Calculated properties

Compound, Space group, Case, Functional, Charge gap of the paramagnetic DMFT solution [eV], DMFT mass renormalization, Coefficient of the T-linear electronic heat capacity per formula unit in DMFT [mJ/(mol K²)], Largest screened local moment along one axis from paramagnetic DMFT [μB], Largest equal-time local moment along one axis in DMFT [μB]
NiCo2, "Pnma, No. 62", "double counting: fixed, kelvin: 600", "PBEsol+DMFT at 600 K with a fixed double counting, paramagnetic", 0.0, 2.20, 58.6, 0.90, 1.64